First-principles data

Calculations on rhombohedral Bi2Se3 with r2SCAN+rVV10 yield a mass density of 7.48 g/cm³, an E_hull (compound itself excluded from the hull) of -72 meV/atom and an E_coh of 3.08 eV/atom. Measurements on it find a density of 7.51 g/cm³ (tetradymite) and a cohesive energy of 2.62 eV per atom (heats of formation).